Compound  Space group  Method  Formation enthalpy [eV/atom]
orthorhombic Ag3 Cl8 Hf1  C222, #21  r2SCAN+rVV10  -1.26